DFT results

[PET-MAD-S 1.6 (machine-learned potential)] Ca3PbF8 [P4/mmm]: lowest optical phonon at the zone centre (negative if imaginary) = 63.71 cm⁻¹